DFT results

1. InGaZnO4 (amorphous, low density, 4.75 g/cm³), O atom (bonded to 2 In and 2 Zn at 2.10 to 2.37 Å), quenched, defect-free, sample ID 2: DFT (r2SCAN) (remark: such values missed their lab check; a learned potential made the glass) quadrupole coupling C_Q of ¹⁷O -2.05 MHz, field-gradient asymmetry η 0.43